Crystal; Case; Functional; Wiberg bond index (WBI) for the W-O bond to the departing group; Intrinsic atomic orbital (IAO) charge on the W center [e]; IAO atomic charge on the departing O atom [e]
first intermediate in the aqueous cleavage of the W-O bond of WO2(OH)-OWO2OH (a cluster model of WO3) by HO2⁻ (keeping its O-O bond); "3 further explicit waters, etchant at 1 mol/L, a path on which the metal first binds the new group; at this point: with the bond whole and a new group other than water on the metal"; ωB97M-V/SMD//B3LYP-D4; 0.69; 2.09; -0.87